Compound, Space group, Case, Functional, Substitution energy E_sub [eV]
BN, F-43m, "Fe substituting for B, 1 in 27", r2SCAN meta-GGA, 7.15
Cs2LaLuS4, P-3m1, "Sr substitutional on La, substitution level 1/4", MACE-MPA-0 (machine-learned potential), 1.79